First-principles data

Calculations on BaCaScTiO6 (#216) with DFT (PBEsol) yield a DOS within ~0.2 eV of EF of 0.595 states/eV per atom. Calculations on MoGa intermetallic (#221) with rSCAN yield a DOS within ~0.2 eV of EF of 0.904 states/eV per atom and a Fermi-surface average of vF of 5.493 10⁵ m/s. With DFT (LDA), we obtain for BaLaTi2N5 (barium lanthanum titanium nitride) (#123) (+1.5% uniaxial deformation along [001], cell otherwise fixed) a DOS within ~0.2 eV of EF of 0.610 states/eV per atom. With optB88-vdW, we obtain for MoPtCo intermetallic (#65) a DOS within ~0.2 eV of EF of 1.172 states/eV per atom. With DFT (PBEsol), we obtain for NiAs-type beryllium telluride (#194) (under 5 GPa) a DOS within ~0.2 eV of EF of 0.161 states/eV per atom and a Fermi-surface average of vF of 6.249 10⁵ m/s. Calculations on Ni2Cu7 intermetallic (#71) with HISS yield a DOS within ~0.2 eV of EF of 0.321 states/eV per atom. Calculations on NaBaCdAs (sodium barium cadmium arsenide) (#129) with DFT (r2SCAN) yield a DOS within ~0.2 eV of EF of 0.484 states/eV per atom, an elastic tensor component C11 of 29.61 GPa, an elastic tensor component C12 of 30.22 GPa, an elastic tensor component C13 of 16.61 GPa, an elastic tensor component C33 of 31.06 GPa and an elastic tensor component C44 of 6.44 GPa. With DFT (PBEsol), we obtain for WCo7 intermetallic (#225) (at the lattice parameters of WCu7) a DOS within ~0.2 eV of EF of 0.984 states/eV per atom, a DOS spin polarization near EF of -77.99 % and a largest local magnetic moment (spin contribution) of 2.081 μ_B. With DFT (PBEsol), we obtain for WC-type niobium mononitride (under 1.5 GPa) a DOS within ~0.2 eV of EF of 0.124 states/eV per atom and an enthalpy difference with respect to the P63/mmc structure of -185.1 meV/atom. With DFT (LDA), we obtain for TiNb2AlC3 (R3m) a DOS within ~0.2 eV of EF of 0.616 states/eV per atom. Calculations on ScPt2Ga intermetallic (#123) with vdW-DF-cx yield a DOS within ~0.2 eV of EF of 0.381 states/eV per atom. With hybrid DFT (HSE06), we obtain for TaAlGe (tantalum aluminum germanide) (#107) a DOS within ~0.2 eV of EF of 0.574 states/eV per atom, a Fermi-surface average of vF of 4.923 10⁵ m/s, an elastic tensor component C11 of 52.80 GPa, an elastic tensor component C12 of 279.8 GPa, an elastic tensor component C13 of 106.4 GPa and an elastic tensor component C33 of 262.7 GPa.